DFT results

formula	method	shortest adsorbate-to-substrate Ta–N bond distance [Å]	shortest bond from adsorbate Ta to surface Ta [Å]	shortest adsorbate-to-substrate C–Ta bond distance [Å]	shortest adsorbate-to-substrate N–Ta bond distance [Å]	longest Ta-C bond length in the adsorbate [Å]	r_max(C–C), adsorbate-internal bonds [Å]
TaCpN adsorbed on N-terminated ε-TaN(10-11)	rev-vdW-DF2	2.06	2.73	2.76	2.02	2.44	1.45